Simulation summary

1. lithium calcium orthosilicate in P3₁21, +2.4% uniaxial strain along [0001]: DFT (PBEsol) mean transverse strain -0.620 %
2. Cd₃HgS₄ in P3m1, +1% uniaxial strain along [11-20]: r2SCAN meta-GGA mean transverse strain -0.375 %
3. InGaN₂ in P3m1, -1.2% uniaxial strain along [0001]: DFT (PBEsol) mean transverse strain 0.323 %
4. NaLaMn₂O₆ in P4/mmm, +1.6% uniaxial strain along [110]: DFT (PBEsol) (remark: not the ground state) mean transverse strain -0.416 %
5. WMoS₄ in R3m, +1.5% uniaxial strain along [1-100]: PBE+D3(BJ) mean transverse strain -0.314 %
6. Hf2Ti3N5 in R-3m, +1.6% uniaxial strain along [0001]: DFT (PBEsol) mean transverse strain -0.448 %
7. tetragonal strontium tin oxide, +2.25% uniaxial strain along [001]: DFT (PBEsol) mean transverse strain -0.636 %
8. chalcopyrite copper indium selenide, +0.75% uniaxial strain along [110]: DFT (PBE) mean transverse strain -0.236 %
9. Cs₄BaBr₆ in R3̄c, +1.2% uniaxial strain along [11-20]: DFT (PBE) mean transverse strain -0.349 %
10. Hf₂TiSe₆ in R3̄, +2.4% uniaxial strain along [11-20]: PBE+D3(BJ) mean transverse strain -0.462 %
11. Cu₇In₃ in C2, +2% uniaxial strain along [010]: DFT (PBE) (remark: doubtful) mean transverse strain -0.719 %
12. Ru₂Co₂PtAl₅ in P4mm, -1.2% uniaxial strain along [001]: DFT (PBE) mean transverse strain 0.371 %